DFT results

crystal & space group & case & method & result \\
\hline
monoclinic B$_{3}$NPAs & Cm, monoclinic & (010) surface, d$_{slab}$ = 5.9 Å & r2SCAN & mean NN distance 1.698 Å; film thickness (nucleus to nucleus) 5.011 Å; closest atom–atom distance 1.417 Å \\
Y2CoAl4Ge2 & - & (001) film, about 10 Å thick (on the ordered crystal's own axes), with La for the outermost Y & PBEsol & mean NN distance 2.598 Å; separation of the outermost nuclei along the surface normal 7.375 Å; separation between a replacement atom and the closest atom in the rest of the thin film 2.951 Å \\
monoclinic PtAuAg$_{2}$ & C2/m, monoclinic & (010) surface, d$_{slab}$ = 5.6 Å & r2SCAN & mean NN distance 2.738 Å; film thickness (nucleus to nucleus) 4.328 Å; closest atom–atom distance 2.676 Å \\
hexagonal YPt$_{2}$Al & P6$_{3}$/mmc, hexagonal & (11$\bar{2}$0) surface, d$_{slab}$ = 10.8 Å & r2SCAN & mean NN distance 2.629 Å; film thickness (nucleus to nucleus) 8.568 Å; closest atom–atom distance 2.518 Å \\
hexagonal ZrIrP & P$\bar{6}$2m, hexagonal & (10$\bar{1}$0) surface, d$_{slab}$ = 16.6 Å & r2SCAN & mean NN distance 2.464 Å; film thickness (nucleus to nucleus) 15.59 Å; closest atom–atom distance 2.286 Å \\
YbTaO4 & P2/c & (010) surface, 10.7 Å film & r2SCAN & mean NN distance 1.950 Å; film thickness (nucleus to nucleus) 9.949 Å; closest atom–atom distance 1.845 Å \\
rhombohedral ordered Hg$_{0.75}$Zn$_{0.25}$Te & R3m, rhombohedral & (11$\bar{2}$0) surface, d$_{slab}$ = 9.1 Å & r2SCAN & mean NN distance 2.712 Å; film thickness (nucleus to nucleus) 7.606 Å; closest atom–atom distance 2.599 Å \\
orthorhombic Ag$_{2}$GeTe$_{3}$ & Cmc2$_{1}$, orthorhombic & (010) surface, d$_{slab}$ = 7.6 Å & HSE06 & mean NN distance 2.607 Å; film thickness (nucleus to nucleus) 5.093 Å; closest atom–atom distance 2.463 Å \\
tetragonal AgAl$_{4}$ & I4/mmm, tetragonal & (101) surface, d$_{slab}$ = 11.4 Å & r2SCAN & mean NN distance 2.758 Å; film thickness (nucleus to nucleus) 10.65 Å; closest atom–atom distance 2.724 Å \\
hexagonal ScNiSn & P$\bar{6}$2m, hexagonal & (10$\bar{1}$0) surface, d$_{slab}$ = 6.2 Å & r2SCAN & mean NN distance 2.619 Å; film thickness (nucleus to nucleus) 4.708 Å; closest atom–atom distance 2.535 Å \\
MgSc2Hf & P4/mmm & (110) surface, 9.0 Å film & r2SCAN & mean NN distance 3.035 Å; film thickness (nucleus to nucleus) 6.835 Å; closest atom–atom distance 2.947 Å \\
hexagonal V$_{4}$AuAlC$_{2}$ & P$\bar{6}$m2, hexagonal & (11$\bar{2}$0) surface, d$_{slab}$ = 7.2 Å & r2SCAN & mean NN distance 2.136 Å; film thickness (nucleus to nucleus) 6.194 Å; closest atom–atom distance 1.886 Å \\
tetragonal Sr$_{3}$PbTe$_{4}$ & P4/mmm, tetragonal & (110) surface, d$_{slab}$ = 13.1 Å & HSE06 & mean NN distance 3.229 Å; film thickness (nucleus to nucleus) 10.17 Å; closest atom–atom distance 3.018 Å \\
tetragonal HfPt$_{7}$ & I4/mmm, tetragonal & (100) surface, d$_{slab}$ = 9.9 Å & r2SCAN & mean NN distance 2.741 Å; film thickness (nucleus to nucleus) 8.002 Å; closest atom–atom distance 2.699 Å \\
RuAl2 & Fddd & (100) surface, 5.9 Å film & r2SCAN & mean NN distance 2.465 Å; film thickness (nucleus to nucleus) 4.673 Å; closest atom–atom distance 2.453 Å \\
orthorhombic Rh2ZnB & Cmcm & (110) face, 8.4 Å thick & r2SCAN & mean NN distance 2.191 Å; film thickness (nucleus to nucleus) 7.370 Å; closest atom–atom distance 2.007 Å \\
hexagonal Au$_{2}$Bi$_{3}$ & P6$_{3}$/mmc, hexagonal & (0001) surface, d$_{slab}$ = 6.7 Å & r2SCAN & mean NN distance 2.959 Å; film thickness (nucleus to nucleus) 4.598 Å; closest atom–atom distance 2.903 Å \\
cubic ruthenium diselenide & - & (001) surface, d$_{slab}$ = 9.0 Å & r2SCAN & mean NN distance 2.407 Å; film thickness (nucleus to nucleus) 7.347 Å; closest atom–atom distance 2.344 Å \\
orthorhombic barium vanadium sulfide & Cmc2$_{1}$, orthorhombic & (110) surface, d$_{slab}$ = 17.2 Å & PBEsol & mean NN distance 2.440 Å; film thickness (nucleus to nucleus) 15.33 Å; closest atom–atom distance 2.191 Å \\
orthorhombic In$_{3}$AsSSe$_{2}$ & Pmn2$_{1}$, orthorhombic & (100) surface, d$_{slab}$ = 4.1 Å & HSE06 & mean NN distance 2.473 Å; film thickness (nucleus to nucleus) 2.995 Å; closest atom–atom distance 2.389 Å \\
TaW6 & R-3 & (10-10) surface, 3.4 Å film & r2SCAN & mean NN distance 2.523 Å; film thickness (nucleus to nucleus) 2.591 Å; closest atom–atom distance 2.436 Å \\
CaYIr & - & (110)-oriented slab, approximately 7 Å thick, with Sr on the outermost Ca sites & PBEsol & mean NN distance 2.812 Å; separation of the outermost nuclei along the surface normal 5.666 Å; separation between a replacement atom and the closest atom in the rest of the thin film 3.143 Å \\
Cs2In2As2O & C2/m & (010) surface, 8.7 Å film & HSE06 & mean NN distance 2.505 Å; film thickness (nucleus to nucleus) 6.823 Å; closest atom–atom distance 2.017 Å \\
tetragonal niobium tetratelluride & P4/mcc, tetragonal & (100) surface, d$_{slab}$ = 13.0 Å & r2SCAN & mean NN distance 2.893 Å; film thickness (nucleus to nucleus) 10.76 Å; closest atom–atom distance 2.862 Å \\
monoclinic Hg$_{2}$ZnSeTe$_{2}$ & Cm, monoclinic & (010) surface, d$_{slab}$ = 8.8 Å & r2SCAN & mean NN distance 2.563 Å; film thickness (nucleus to nucleus) 7.335 Å; closest atom–atom distance 2.391 Å \\
tetragonal ordered In$_{0.2}$Ga$_{0.8}$As & I$\bar{4}$m2, tetragonal & (100) surface, d$_{slab}$ = 6.1 Å & HSE06 & mean NN distance 2.477 Å; film thickness (nucleus to nucleus) 4.705 Å; closest atom–atom distance 2.446 Å \\
tetragonal Pd$_{5}$SnTe$_{2}$ & I4/mmm, tetragonal & 2D form, thickness 1 layer & r2SCAN+D3(BJ) & mean NN distance 2.683 Å; separation of the outermost nuclei along the surface normal 7.369 Å; lattice parameter a 4.010 Å \\
orthorhombic Y$_{6}$Au$_{5}$Sn & Cmmm, orthorhombic & (010) surface, d$_{slab}$ = 15.2 Å & r2SCAN & mean NN distance 3.002 Å; film thickness (nucleus to nucleus) 12.97 Å; closest atom–atom distance 2.945 Å \\
Al2O3 & Cmc21 & (100) surface, 9.7 Å film & r2SCAN & mean NN distance 1.708 Å; film thickness (nucleus to nucleus) 8.615 Å; closest atom–atom distance 1.691 Å \\
hexagonal Mn$_{2}$Co$_{2}$SiGe & P$\bar{6}$m2, hexagonal & (11$\bar{2}$0) surface, d$_{slab}$ = 4.0 Å & PBEsol & mean NN distance 2.417 Å; film thickness (nucleus to nucleus) 2.458 Å; closest atom–atom distance 2.365 Å \\
orthorhombic HfRh$_{6}$Al$_{5}$ & Cmmm, orthorhombic & (010) surface, d$_{slab}$ = 18.9 Å & r2SCAN & mean NN distance 2.572 Å; film thickness (nucleus to nucleus) 17.23 Å; closest atom–atom distance 2.525 Å \\
hexagonal Y$_{3}$RuAl$_{3}$Sn$_{2}$ & P$\bar{6}$2m, hexagonal & (10$\bar{1}$0) surface, d$_{slab}$ = 18.6 Å & r2SCAN & mean NN distance 2.778 Å; film thickness (nucleus to nucleus) 17.18 Å; closest atom–atom distance 2.603 Å \\